Computed values

Calculations on antifluorite SnMg₂ (+2% biaxial strain in the (001) plane) with PET-OMat-S (machine-learned potential) yield a strain energy of 3.646 meV atom⁻¹ and an average in-plane normal stress (+ tensile, − compressive) of 1.194 GPa.
Calculations on cubic CuSe₂ with PET-OMAD-S (machine-learned potential) yield an incompressibility of 77 GPa.